compound  system  theory  remark  theoretical bandgap (at the transition state) [eV]
polar orthorhombic (Pca21) HfO2 with Al on 12.5% of the cation sites and Mo on 6.25% of the cation sites  stress-free, one quasi-random Hf26Al4Mo2O64 cell, uniform polarization reversal through the tetragonal structure  HSE06 on r²SCAN+rVV10 geometries  the tetragonal structure is distorted  3.30